- m-hafnium dioxide, nearest-neighbor S_O–Nb_Hf pair, in its lowest form at each charge: r²SCAN (remark: not checked against measurements) ε(1-/0) − Ev 3.52 eV, pressure coefficient of the (0/-1) transition level relative to the valence band maximum 18 meV/GPa, pressure coefficient of the depth of the (0/-1) charge transition level below the conduction band edge -13 meV/GPa
- oxygen interstitial (O_i) in a-In-Ga-Zn-O with In:Ga:Zn = 2:1:1, at a site where it rests at charge 0 as a peroxide ion, with O bonded to Zn at 2.06 Å, In at 2.18 Å, In at 2.40 Å, and O bonded to In at 2.16 Å, In at 2.19 Å, Zn at 2.28 Å, Fermi level at the conduction band minimum, against ½O2: HSE (remark: a learned potential made the glass; not checked against measurements, and a related check on crystals missed; one site in one model; a lower form exists) E_f (q = -2) -0.60 eV
- wurtzite aluminium nitride (space group P6₃mc, #186), Ir_Al center, charge -1, spin 3/2, about C3v symmetry, nucleus: Ir with 4 N at 2.10 to 2.14 Å, part of the defect and with the most spin: PBEsol on HSE06 geometries (remark: transition-metal guests' couplings missed their lab check; much of the isotropic part may be the PAW potential's error; the PAW potential made test molecules' isotropic parts too large; the orbital term is left out, and may be large; the isotropic part lacks core polarization) isotropic ¹⁹³Ir hyperfine coupling a -28.3 MHz
- antiparallel heterobilayer of MgCl₂ (top) and GaS (bottom) under the AbbA BaC → AbbA CbA sliding transition, sites lettered from the bottom, anions in capitals, strained to a common lattice: optB86b-vdW (remark: not checked against measurements; this method probably binds layers somewhat too strongly) interlayer binding energy (in AbbA CbA stacking) 17.18 meV/Å², energy barrier for interlayer sliding away from AbbA CbA stacking 11.13 meV per unit cell, sliding barrier per area (out of AbbA CbA stacking) 0.990 meV/Å², sliding activation energy out of AbbA BaC stacking 10.55 meV per unit cell
- amorphous InGaZnO_x (In/Ga/Zn molar ratio 2/1/2), O atom (bonded to 3 In and 1 Zn; 3.44 Å from the defect) at interstitial H (charge -1; as a hydroxyl; nearest metals Zn at 2.5 Å, In at 2.7 Å, In at 2.8 Å, In at 3.0 Å and Zn at 3.1 Å): r²SCAN (remark: not checked against measurements; a learned potential made the glass; metals trap two of the electrons, and in HSE06 such forms are almost never as stable as charge +1; includes a lasting rearrangement of the glass; without the cell's charged background, about 0.2 eV higher per unit of positive charge; with the core hole its sign may differ) O 1s BE shift (initial state only) vs. mean O BE of the defect-free film -0.20 eV, initial-state O 1s core-level binding energy shift relative to the same atom in the defect-free structure -0.43 eV
- amorphous InGaZnO_x (In/Ga/Zn molar ratio 1/2/1), O atom (bonded to 1 In, 1 Ga and 1 Zn; 3.91 Å from the defect) at interstitial H (charge -1; as H on metal; nearest metals In at 1.7 Å, Ga at 1.8 Å, Ga at 2.5 Å, Zn at 3.1 Å and Ga at 3.4 Å): LAK on r²SCAN geometries (remark: such values missed their lab check; a learned potential made the glass; usually not the lowest form at this charge; includes a lasting rearrangement of the glass) ¹⁷O quadrupolar coupling constant C_Q 5.60 MHz
- wurtzite GaN with Be on 8.33% of the cation sites and Ti on 8.33% of the cation sites, stress-free, one quasi-random Ga40Be4Ti4N48 cell, uniform polarization reversal through the layered hexagonal structure: LDA (remark: not checked against measurements) ΔEsw (switching barrier) 366.2 meV per formula unit, end-point energy difference of the switching path (final minus initial) at fixed dopant arrangement -2.2 meV per formula unit, half the switched polarization along c 136.8 μC cm⁻²
- beta-gallia (space group C2/m, #12), nearest-neighbor V_Ga–F_O pair, on the Ga site with 4 O neighbours at a mean 1.84 Å and the O site with 3 Ga neighbours at a mean 1.91 Å, net spin 3 μB at charge +1 and 2 μB at charge 0, in a metastable form at charge 0: DD-r²SCAN (remark: the spin is unsure; the host also self-traps holes; from an extrapolated curve; such barriers missed their lab check, and real ones can be far lower) classical hole capture barrier at charge 0 from the configuration coordinate diagram 0.06 eV
- rearranged form of bare β-Si3N4(0001), one impact of a neutral 5 eV O atom, incident along the normal, aimed at a point 0.1 Å from the highest Si atom, on a line that passes 0.10 Å from Si 0.6 Å below the top and 1.66 Å from N at the top, slab at 0 K: r²SCAN molecular dynamics (remark: the total energy wasn't well conserved; one trajectory, not a mean) E_kin of the remaining atoms at the final time step (240 fs) 2.83 eV, change in potential energy ΔU at the end of the trajectory, t = 240 fs -1.03 eV, time-integrated power lost through damping to the surrounding solid at the end of the 240 fs trajectory 3.48 eV
- cubic indium sesquioxide, Se_O center, net spin 1 μB at charge +3 and 0 μB at charge +2, in a metastable form at charge +2: r²SCAN (remark: it has rearranged away from the named sites; one charge is never the lowest (negative U); the host also self-traps holes; such barriers missed their lab check, and real ones can be far lower) classical hole capture barrier at charge +2 from the configuration coordinate diagram 0.05 eV, Marcus barrier height for hole trapping at the defect with charge +2 0.05 eV
- metallic rhodium (space group Fm-3m, #225), titanium atoms randomly occupying rhodium lattice sites, 2.9 per 100 lattice sites, atoms at rest, averaged over directions: r²SCAN + Kubo-Greenwood on PBEsol geometries electrical resistivity in the T → 0 limit 8.0 uOhm cm, residual resistivity per unit defect concentration 2.8 μΩ cm per % of sites
- bilayer of GaSe-type Ga2SSe (Se-Ga-Ga-S from the bottom) on GaS in AbbA BccB stacking, sites lettered from the bottom, anions in capitals, strained to a common lattice: rev-vdW-DF2 (remark: not checked against measurements) electrostatic potential step Δφ across the slab (vacuum above minus below) -253.6 mV, interlayer shear phonon frequency with the layers treated as rigid 14.1 cm⁻¹, rigid-layer LBM frequency 28.0 cm⁻¹
- the reaction Al(C2H5)3* → Al(C2H5)2* + C2H5* on Al/Ir-terminated IrAl(110) precovered with 3.9 C2H5 per nm², 1.02 nm² cell: RPBE//rev-vdW-DF2 apparent activation barrier, referenced to the gas-phase reactant 1.71 eV
- dissociation of adsorbed N₂H₄ into 2 adsorbed NH₂ on Mo(110) at an I precoverage of 6.2 nm⁻², 1.12 nm² cell: RPBE//rev-vdW-DF2 (remark: only an estimate, as no saddle converged) Ea from the adsorbed reactant 0.77 eV, reverse activation barrier from the separately adsorbed products 3.13 eV, difference in gas-referenced transition-state energy between the covered and clean surfaces (covered − clean) 1.42 eV
- (110) CuCl surface, ligand transfer Cl* + Zn(CH3)2 → CH3* + ZnCl(CH3), which hands CH3 to a top Cu atom (originally bonded to 3 Cl), 1.60 nm² cell: RPBE//r²SCAN+rVV10 (remark: not checked against measurements; the product has a lower form; the whole slab distorted, so it may not be the real surface) energy of the separated products relative to the separated reactants 0.36 eV, desorption energy of the gaseous reaction product -0.06 eV
- amorphous InGaZnO_x (In/Ga/Zn molar ratio 3/1/1), Ga atom (bonded to 5 O; 2.43 Å from the defect) at interstitial H (charge -1; as a hydroxyl; nearest metals Ga at 2.4 Å, In at 2.5 Å, In at 2.6 Å, Ga at 2.9 Å and In at 3.1 Å): LAK on r²SCAN geometries (remark: such values missed their lab check; a learned potential made the glass; it may ionize in a larger cell; metals trap two of the electrons, and in HSE06 such forms are almost never as stable as charge +1; includes a lasting rearrangement of the glass) ⁷¹Ga NMR quadrupolar coupling parameter C_Q 13.6 MHz
- In-Ga-O in the amorphous phase (In:Ga at. ratio 1:2), Ga atom (bonded to 5 O at 1.90 to 2.18 Å) (the lower in coupling of 2 such), defect-free, quenched sample 4: HSE06 on r²SCAN geometries (remark: such values missed their lab check; a learned potential made the glass) ⁷¹Ga NMR quadrupolar coupling parameter C_Q -11.6 MHz
- initially clean Si(111)-(2×2) adatom–rest-atom surface after adsorption of 1.3 Br atoms per nm², 1.53 nm² cell: r²SCAN+rVV10 (remark: this method missed its lab check on level shifts) VBM of the upper half of the slab vs. vacuum -4.82 eV, lowest empty level of the top half of the slab, measured from vacuum -4.57 eV
- gas-phase formation of ReHCl₄ and SiHCl₃ from ReCl₅ and SiH₂Cl₂ via ligand exchange: transition-state theory with Eckart tunneling on PBE0-D3(BJ)//ωB97X-D3(BJ) (remark: not checked against measurements; strong spin-orbit coupling is left out) log₁₀ of the rate coefficient in cm³ molecule⁻¹ s⁻¹ at 100 °C in the high-pressure limit -22.2, log₁₀ of the rate coefficient in cm³ molecule⁻¹ s⁻¹ at 200 °C in the high-pressure limit -20.7, log₁₀ of the rate coefficient in cm³ molecule⁻¹ s⁻¹ at 300 °C in the high-pressure limit -19.7, log₁₀ of the rate coefficient in cm³ molecule⁻¹ s⁻¹ at 400 °C in the high-pressure limit -19.0
- gas-phase formation of SiH₂IOOH and HI from SiH₂I₂ and H₂O₂ by protonolysis: CCSD(T)//ωB97X-D3(BJ) ΔrH(298 K) -13.1 kJ mol⁻¹
- zinc-blende SiGe (space group F-43m), interstitial F next to interstitial O, an ordered alloy, charge +1, Cs symmetry, local vibrational mode: the 2nd highest of 5, mainly a stretch of Si-F: PBEsol at r²SCAN's lattice ω_harm (64-site cell, 1 k-point) 649 cm⁻¹
- polar orthorhombic (Pca21) ZrO₂ with Ga on 12.5% of the cation sites and compensating vacancies on 3.12% of the O sites, clamped to the polar phase's (111) plane at 0% biaxial strain, in its own lowest orientation, one quasi-random Zr28Ga4O62 cell: r²SCAN+rVV10 (remark: the best-oriented polar phase is strongly distorted) effective coordination number (ECN) of Ga 5.1, mean bond length of gallium atoms 1.957 Å, effective coordination number (ECN) of Zr 6.3, mean bond length of zirconium atoms 2.130 Å, effective coordination number (ECN) of O 3.2, mean bond length of oxygen atoms 2.106 Å
- the gas-phase reaction Ti(NEtMe)(OMe)3 → Ti(OMe)3 + NEtMe: a collision-limit estimate on PBE0-D3(BJ) (remark: not checked against measurements) upper-limit estimate of log10(k∞ / s⁻¹) at T = 200 °C -10.3, upper-limit estimate of log10(k∞ / s⁻¹) at T = 300 °C -5.0, upper-limit estimate of log10(k∞ / s⁻¹) at T = 400 °C -1.2
- amorphous Al2O3 between Mo(110) electrodes with 6.2 more O per nm², O atom (bonded to 2 Al at 1.72 to 1.88 Å and 1 Y at 2.17 Å; bonded to the added Y; 3.4 Å into the amorphous Al2O3 from the electrode's outer plane) at Y on Al's site (2.4 Å into the amorphous Al2O3 from the electrode's outer plane) in a stack: r²SCAN ΔSCF (remark: atoms' shifts narrowly missed their lab check; one small model of the interface; the stack has a lower, rebuilt form; the oxide's binding energies are probably too high) O 1s core-electron binding energy (CEBE) from the Fermi level, with one-line calibration to experiment 530.92 eV